crystal & symmetry & case & functional & remark & result & experimental value \\
\hline
monoclinic CGa3N3Si & #6 & neutral point defect Si_{i}, 32-site supercell & LDA & doubtful & calculated widest gap near the Fermi level 1.012 eV & - \\
Zn2SSe & Pm & neutral S vacancy (site 2 of 3), 24-atom cell, from the pure elements & r²SCAN & - & defect formation energy 4.15 eV & - \\
chalcopyrite AgInSe2 & I-42d & Lu substituting for Ag, 1 in 8 & HSE06 & - & calculated widest gap near the Fermi level 0.826 eV; calculated gap between filled and empty levels 0.000 eV & undoped AgInSe2 (chalcopyrite, I-42d): band gap = 1.24 eV \\
tetragonal ordered Sn0.875Ge0.125O & #99 & point defect Al_{Sn} (site 3 of 5), on 1 of 14 sublattice sites & LDA & doubtful: it includes the strain energy of another functional's geometry & substitution energy -1.45 eV & - \\
orthorhombic Pt3Ta5 & #65 & - & PBEsol & - & energy of formation -0.47 eV per atom & - \\
ordered GaTe0.5Se0.5 & - & neutral point defect Vac_{Se} in a sheet, 32-site supercell & r2SCAN+D3(BJ) & - & electron affinity 4.53 eV & - \\
cubic Pd3PtSn8 & #221 & - & PBEsol & - & bulk modulus 95 GPa & - \\
AgAuHf & - & (110) surface slab, ~8 Å thick, outermost Ag replaced by Hg & v2-sregTM & - & calculated band gap 0.00 eV & - \\